DFT results

With GGA-PBEsol, we obtain for rhombohedral InYO2 (R-3m) (remark: without LO-TO splitting) an ω_max(Γ) of 566 1/cm.
With HSE, we obtain for tetragonal Cr2Mn3Al (P4/mmm) (biaxial ε∥ = -1.5%, (001) plane) (remark: without LO-TO splitting) an ω_max(Γ) of 442 1/cm.
Calculations on rhombohedral ordered Mg0.2Hg0.2Zn0.6S (R3m) with HSE (remark: without LO-TO splitting) yield an ω_max(Γ) of 390 1/cm.
Calculations on rhombohedral Pb2SnI6 (R-3m) with rVV10 (remark: without LO-TO splitting) yield an ω_max(Γ) of 137 1/cm.